* gallium(III) nitride (GaN), defect pair of a boron substitutional on gallium and a fluorine interstitial defect, charge 0, spin 1/2, about Cs symmetry, nucleus: Ga with 4 N at 1.94 to 1.96 Å, 2.97 Å from the atom with the most spin, mean of 2 alike: PBEsol on HSE06 geometries nuclear quadrupole coupling constant (NQCC) of gallium-69 6.38 MHz, site spin magnetisation (Voronoi-cell integration) 0.002 electrons